## m-HfO2, O-site vacancy next to substitutional F on the O site, 3-fold Hf-coordinated O site (mean distance 2.08 Å) and 3-fold Hf-coordinated O site (mean distance 2.08 Å), total magnetic moment 0 μB for q = +3 and 1 μB for q = +2
HSE results
remark: the pair isn't bound at some charges; such values missed their lab check
FWHM at 0 K of the luminescence from electron capture by a centre of charge +3: 0.51 eV